Ca₄PdPt in P4/mmm, No. 123 by DFT (r2SCAN) -> daylight transmittance of a 10 nm film 42 %, hyperbolic bandwidth 0.00 eV, average interband ε₂ between 800 and 2500 nm 29